First-principles data

compound  case  functional  remark  E_seg vs. substitutional solute in bulk Mo (E_seg < 0: segregation favored) [eV]
Mg at a Σ = 7 (321)[-111] symmetric tilt boundary in BCC Mo  replacing molybdenum 2.3 Å from the grain-boundary plane, one solute atom for every 0.93 nm²  DFT (r2SCAN)  this method missed its lab check  -0.13